formation of the SbH(NiPr2)⁺/H⁻ ion pair in electron collisions with free SbH2(NiPr2) molecules
functional: PBE0-D3(BJ)//ωB97X-D3(BJ)
remark: not checked against measurements
thermochemical threshold energy at 0 K: 8.38 eV

3C-SiC in F-43m, substitutional copper impurity at the silicon site, 3C polytype, charge +1, spin 1, about C3v symmetry, nucleus: Si with 4 C at 1.88 to 1.89 Å, 3.06 Å from the atom with the most spin, mean of 3 alike
functional: HSE06
net spin on the atom (in its Voronoi cell): 0.002 electrons
net s spin on the atom (in its PAW sphere): -0.002 electrons
net p spin on the atom (in its PAW sphere): -0.005 electrons
net d spin on the atom (in its PAW sphere): 0.006 electrons

[WO2(C2H4NO2)(OH)2]⁻(aq), distorted octahedral, singlet, ligand bound by 1 O on N and 1 carbonyl O, protonated at amide N; ligand, in any protonation state: acetohydroxamate
functional: B3LYP-D4/C-PCM with no outer waters
bond length from W to the ligand's O on N: 2.139 Å
bond length from W to the ligand's carbonyl O: 2.300 Å
bond length from W to oxo: 1.751 Å
bond length from W to hydroxide: 1.980 Å

amorphous indium gallium oxide with an atomic In:Ga ratio of 2:1, O atom (bonded to 2 In and 1 Ga at 1.86 to 2.11 Å), sample 6, generated by quenching, no defect introduced
functional: r²SCAN with semicore states
remark: such values missed their lab check; a learned potential made the glass
quadrupole coupling C_Q of ¹⁷O: 4.69 MHz

single Sc-for-Al substitution in the terminating Al plane of NiAl(100)
functional: rev-vdW-DF2
remark: this method missed its lab check on pure metals
segregation energy (from the like site 5.7 Å deep, negative if this site is favored): -1.25 eV

freestanding rutile-type TiO2 (P42/mnm) nanosheet with (110) faces and a thickness of 6 cation layers, bare 2×1 supercell of 38 Å² with 1 Ce substituting for Ti, dopants in the surface cation layer
functional: PBEsol on r²SCAN+rVV10 geometries
remark: not checked against measurements
solution energy (taking up fluorite CeO2 and giving off rutile TiO2): 1.290 eV per Ce
change on doping in the vacuum-level step (face near the dopants minus far face): -1.66 eV

gaseous SiMe3(OiPr), name: isopropoxytrimethylsilane
functional: binary-encounter-Bethe (BEB) theory on G0W0 levels//ωB97X-D3(BJ)
remark: not checked against measurements
total electron-impact ionization cross section at 70 eV: 23.3 Å²
total electron-impact ionization cross section at 100 eV: 22.6 Å²
total electron-impact ionization cross section at 200 eV: 17.8 Å²
total electron-impact ionization cross section at 500 eV: 10.4 Å²
total electron-impact ionization cross section at 1000 eV: 6.28 Å²

GaN, vacancy–indium defect pair (V_{N}–In_{Ga}), charge 0, spin 1/2, about Cs symmetry, nucleus: In with 3 N at 2.15 to 2.20 Å, part of the defect, 2.86 Å from the atom with the most spin
functional: DD-PBE0 on HSE06 geometries
quadrupole coupling eQVzz/h of ¹¹⁵In: -41.1 MHz
net spin on the atom (in its Voronoi cell): 0.077 electrons